DFT results

Compound  Space group  System  Functional  Remark  Result
diamond cubic Si  Fd-3m  Al on Si's site next to interstitial O, charge 0, spin 1/2, about Cs symmetry, nucleus: Si with 4 Si at 2.35 to 2.36 Å, 5.74 Å from the atom with the most spin  PBEsol on HSE06 geometries  this charge is never the stable one; probably depends on the cell's size; sensitive to the k-mesh  net spin on the atom (in its Voronoi cell) 0.012 electrons
wurtzite BeO  -  point defect Co_i  r2SCAN meta-GGA  a lower state may be missing; the guest may have taken a host atom's site  unpaired electrons (charge +2) 3; local moment on the Co atom (charge +2, in its PAW sphere) 2.53 μB
a-InGaZnO4 (low density, 5.24 g/cc)  -  Ga atom (bonded to 4 O; 2.62 Å from the defect) at interstitial H (charge -1; as a hydroxyl; nearest metals Zn at 2.4 Å, Zn at 2.4 Å, Ga at 2.6 Å, In at 2.9 Å and In at 3.5 Å)  r2SCAN meta-GGA  not checked against measurements; a learned potential made the glass; it may ionize in a larger cell; metals trap two of the electrons, and in HSE06 such forms are almost never as stable as charge +1; without the cell's charged background, about 0.2 eV higher per unit of positive charge; with the core hole its sign may differ  initial-state Ga 1s binding-energy shift (relative to its element's mean in the defect-free film) -0.53 eV; initial-state Ga 1s binding-energy shift (relative to the same atom without the defect) -0.17 eV
reaction HiPr-amd* → iPr-amd* + H* on Co/Si-terminated CoSi(100)  -  HiPr-amd: N,N'-diisopropylacetamidine, iPr-amd: N,N'-diisopropylacetamidinate  rev-vdW-DF2  not checked against measurements  reaction energy (each species adsorbed separately) -0.31 eV
cyclo[C(CHCH)CHCHCHCHCH]_ads → cyclo[C(CHCH)CCHCHCHCH]_ads + H_ads at the ruthenium (10-15) surface  -  -  harmonic transition-state theory on RPBE//rev-vdW-DF2  -  log10 of the forward rate constant in s⁻¹ (200 °C) 4.5; log10 of the forward rate constant in s⁻¹ (300 °C) 6.1; log10 of the forward rate constant in s⁻¹ (400 °C) 7.2; log10 of the backward rate constant in s⁻¹ (300 °C, per site at unit coverages) 6.4
bare, unpassivated NiSi(010) (space group No. 62, Pnma setting, b shortest)  -  surface Ni atom (bonded to 6 Si, and to Si of the adsorbate; 1.3 Å below the adsorbate-free surface's top heavy atom) beside reacted SiH2 (split into SiH (on Ni and Si) and H (on Ni)), surface concentration Γ = 0.89 nm⁻²  r2SCAN ΔSCF on r2SCAN+rVV10 geometries  its lab check passed, but had no case like this; the thin slab distorts; the surface is metastable, as it has a lower form; its calibration, in a metal, may not carry over; other products may be lower  core-level Ni 2p3/2 binding energy (from the Fermi level, calibrated to one measured line) 853.41 eV
interstitial H at the coincidence interface of tetragonal WSi2(110) with Ta-terminated WC-type TaN(0001)  -  one solute atom per 0.71 nm², matched at 4:9 surface cells, rotated by 0.2°, TaN strained by 3.1% and 2.3%  r2SCAN meta-GGA  this method missed its lab check; an idealized interface, with no sites tried inside the TaN; the host has moments that may be an artifact; the conductor would break within itself first  Rice-Wang change in the work of separation per solute atom (negative if embrittling) (solute on the TaN fracture surface) -1.56 eV; change in the work of separation per area (solute on the TaN fracture surface) -0.35 J/m²
gaseous AsH(SiH3)⁺  -  singlet, rearranged, cation of: hydrido(silyl)arsenic  ωB97X-D3(BJ)  -  shortest As-H distance 1.513 Å; As-Si distance 2.272 Å
ZrCl4 adsorbed on hydroxylated wurtzite ZnO(0001), with 5.6 bridging OH per nm²  -  coverage 0.92 per nm², intact  r2SCAN+rVV10  the slab has an unscreened polarization field; a bond of the surface opens  deformation energy of the surface 3.34 eV; deformation energy of the adsorbate 2.36 eV; interaction energy of the deformed adsorbate and surface -9.61 eV; nonlocal dispersion term of the adsorption energy -0.54 eV; zero-point energy change on adsorption 0.03 eV; highest harmonic wavenumber of the adsorbate 798 cm-1
decomposition of MoF5* to MoF4* + F* over silicon-terminated tetragonal MoSi2(112) with preadsorbed hydrogen (7.3 atoms/nm²)  -  1.24 nm² of surface per periodic cell  harmonic transition-state theory on rev-vdW-DF2  this method missed its lab check on clean surfaces' barriers; the surface itself rearranges; the layer rearranges into a higher form than its reference, and a lower one may exist; no saddle, as the path falls straight to the products; may be too fast, as any rise to the separated fragments isn't counted; further bonds break past the saddle  log10 of the forward rate constant in s⁻¹ (200 °C) 11.6; log10 of the forward rate constant in s⁻¹ (300 °C) 11.7; log10 of the forward rate constant in s⁻¹ (400 °C) 11.8
S + V system (two neutral atoms in free space)  -  lowest-energy spin-unrestricted solution found  scalar-relativistic MP2  unlike r2SCAN's  net number of unpaired spins (0.2 Å apart) 1; net number of unpaired spins (0.8 Å apart) 1; net number of unpaired spins (0.9 Å apart) 1; net number of unpaired spins (1.3 Å apart) 1; net number of unpaired spins (1.4 Å apart) 1
clean Si(001)-2×1, with its top layer of Ge  -  reaction S (adatom) + Ge (top layer) → S (top layer) + Ge (adatom) (incorporation of an adatom), calculated in a cell of 2.36 square nanometers  r2SCAN+rVV10  its k-points omit Γ, so the gap may be too wide  highest occupied level of the slab (with S as an adatom, relative to vacuum) -5.29 eV; lowest unoccupied level of the slab (with S as an adatom, relative to vacuum) -4.56 eV; highest occupied level of the slab (with S in the top layer, and the Ge atom that it displaced as an adatom nearby, relative to vacuum) -5.18 eV; lowest unoccupied level of the slab (with S in the top layer, and the Ge atom that it displaced as an adatom nearby, relative to vacuum) -4.45 eV